When P42/nmc tetragonal Hf0.5Zr0.5O2, Ca on 3.12% of cation sites, compensating O vacancies on 1.56% of O sites (polar-phase (111) in-plane lattice, ε∥ = +2%, this phase in its lowest-energy epitaxial orientation, single quasirandom Zr16Hf15CaO63 supercell) is calculated with r²SCAN+rVV10 (remark: the tetragonal cell is distorted, and is tetragonal only on average), the average QTAIM atomic charge of Ca is 1.58 e, the average QTAIM atomic charge of Hf is 2.73 e, the average QTAIM atomic charge of Zr is 2.69 e and the average QTAIM atomic charge of O is -1.36 e. We ran r²SCAN+rVV10 on Ca-doped monoclinic ZrO2 (P21/c) with Ca on 3.12% of cation sites and charge-compensating vacancies on 1.56% of O sites (polar-phase (111) in-plane lattice, ε∥ = +3%, this phase in its lowest-energy epitaxial orientation, single quasirandom Zr31CaO63 supercell) and found that its average QTAIM atomic charge of Ca is 1.58 e, its average QTAIM atomic charge of Zr is 2.68 e and its average QTAIM atomic charge of O is -1.34 e.